DFT results

- an O vacancy near the interface of amorphous SiO2 on β-Ga2O3(-201), 0.4 Å into the amorphous SiO2 from interface 2, at a site bonded to 2 Ga + 1 Si, Fermi level at the VBM of β-Ga2O3, against O2 molecules: HSE06 hybrid DFT (remark: one site in one model; not checked against measurements) formation energy (charge +2) -2.67 eV, formation energy (charge +1) 0.80 eV, formation energy (charge 0) 4.44 eV
- Hf(MeCp)2(NH3) adsorbed on Hf/N-terminated HfN(100): rev-vdW-DF2 (remark: this method missed its lab check; some starts fell apart, so it may be short-lived) formation energy (against Hf(s), CH4(g), NH3(g) and H2(g)) 9.99 eV
- H_i near the o-HfO$_{2}$(100)/a-Al$_{2}$O$_{3}$ interface, 6.3 Å into the orthorhombic HfO2 from interface 2, bonded to 1 O at charge +1, bonded to 2 Hf at charge -1, Fermi level at the VBM of orthorhombic HfO2, against H2 molecules: r2SCAN meta-GGA (remark: one site in one model; the H stays a proton, with its electrons on the stack's own atoms; not checked against measurements) formation energy (charge 0) 2.78 eV
- substitutional N on an O site near the amorphous Al$_{2}$O$_{3}$/amorphous InGaZn$_{4}$O$_{7}$ interface, 0.0 Å into the amorphous Al2O3 from interface 1, at a site bonded to 2 Al + 2 Zn, Fermi level at the VBM of amorphous InGaZn4O7, against N2 molecules and O2 molecules: HISS (remark: one site in one model; not checked against measurements) formation energy (charge 0) 5.13 eV, formation energy (charge -1) 7.16 eV
- AlH(CH3)2Cl adsorbed on Al/Cu-terminated θ-CuAl2(101): rev-vdW-DF2 (remark: this method missed its lab check; a bond is so stretched that an adsorbate may be little more than its pieces) formation energy (against Al(s), CH4(g), HCl(g) and H2(g)) -1.16 eV
- Zr(N(CH3)2)3Cp adsorbed on Si-terminated ZrSi2(021) (axes c < a < b): rev-vdW-DF2 (remark: this method missed its lab check) formation energy (against Zr(N(CH3)2)3Cp(g)) -1.37 eV, formation energy (against Zr(s), CH4(g), NH3(g) and H2(g)) 7.77 eV
- CH2 adsorbed on Rh(111) precovered with 1.9 acac per nm², 1.57 nm² cell, acac: acetylacetonate: RPBE//rev-vdW-DF2 (remark: the same calculation in rev-vdW-DF2 missed its lab check on clean surfaces) formation energy (against CH4(g) and H2(g)) 1.55 eV
- O interstitial near the HfSiO$_{4}$–Si(001) interface, 0.8 Å into the Si from interface 2, the lower (001) face of Si against HfSiO4, bonded to 2 Si at charge 0, bonded to 1 Hf + 1 Si at charge -2, Fermi level at the VBM of Si, against O2 molecules: HISS (remark: one site in one model; includes a wider rearrangement of the stack; the defect moves or rebonds away from this site; its depth differs with its charge; not checked against measurements) formation energy (charge -2) -0.82 eV
- interstitial O in amorphous In-Zn oxide (In:Zn = 5:1), at a site where it rests at charge 0 as a peroxide ion, with O bonded to In at 2.19 Å, In at 2.20 Å, In at 2.64 Å, and O bonded to In at 2.13 Å, In at 2.29 Å, Fermi level at the conduction band minimum, against ½O2: HISS (remark: a learned potential made the glass; not checked against measurements, and a related check on crystals missed; one site in one model) formation energy (charge -2) -1.35 eV
- a C vacancy near the interface of Al2O3 on 4H-SiC(0001), 1.4 Å into the 4H-SiC from interface 1, the Si face, (0001), of 4H-SiC against Al2O3, at a site bonded to 4 Si, Fermi level at the VBM of 4H-SiC, against graphite: HISS (remark: one site in one model; the defect moves or rebonds away from this site; not checked against measurements) formation energy (charge +2) 0.07 eV, formation energy (charge +1) 2.56 eV
- O interstitial in amorphous In-Zn-O (In:Zn = 1:3), at a site where it rests at charge 0 as a peroxide ion, with O bonded to Zn at 1.94 Å, Zn at 2.08 Å, Zn at 2.15 Å, and O bonded to Zn at 1.99 Å, Zn at 2.14 Å, Zn at 2.29 Å, Fermi level at the conduction band minimum, against ½O2: HISS (remark: a learned potential made the glass; not checked against measurements, and a related check on crystals missed; one site in one model; includes a lasting rearrangement of the glass) formation energy (charge -2) -1.27 eV
- interstitial O near the interface of amorphous HfO2 on amorphous InGa3Zn2O8, 0.2 Å into the amorphous InGa3Zn2O8 from interface 1, bonded to 1 Hf + 1 O + 1 Zn at charge 0, bonded to 1 Hf + 1 In + 1 Zn at charge -2, Fermi level at the VBM of amorphous InGa3Zn2O8, against O2 molecules: r2SCAN meta-GGA (remark: one site in one model; includes a wider rearrangement of the stack; the defect moves or rebonds away from this site; not converged with the cell's size; its depth differs with its charge; not checked against measurements) formation energy (charge -2) 2.87 eV
- SiH2Cl adsorbed on Co/Si-terminated CoSi(100) precovered with 1.9 (EtCp) per nm², 1.56 nm² cell: r2SCAN+rVV10//rev-vdW-DF2 (remark: the same calculation in rev-vdW-DF2 missed its lab check on clean surfaces; the slab's lower magnetic state isn't used) formation energy (against SiH4(g), HCl(g) and H2(g)) -2.42 eV
- O interstitial near the HfO$_{2}$–Si(001) interface, 0.5 Å into the amorphous HfO2 from interface 1, the upper (001) face of Si against HfO2, bonded to 1 Hf + 2 Si at charge 0, bonded to 1 Hf + 1 Si at charge -2, Fermi level at the VBM of Si, against O2 molecules: HSE06 hybrid DFT (remark: one site in one model; includes a wider rearrangement of the stack; not converged with the cell's size; not checked against measurements) formation energy (charge -2) -0.94 eV
- CH$_{2}$OH on MeCp-covered Ir(111) (MeCp coverage 1.9 nm⁻²), 1.61 nm² of surface per periodic cell: rev-vdW-DF2 (remark: this method missed its lab check on clean surfaces) formation energy (against CH4(g), H2O(g) and H2(g)) 0.95 eV
- atomic nitrogen adsorbed on ruthenium (0001) with PF$_{3}$ preadsorbed at 2.9 per nm², 1.02 nm² of surface per periodic cell: optB88-vdW//rev-vdW-DF2 (remark: the same calculation in rev-vdW-DF2 missed its lab check on clean surfaces) formation energy (against NH3(g) and H2(g)) -0.31 eV, change in adsorption energy from the clean surface (positive if weaker) 0.06 eV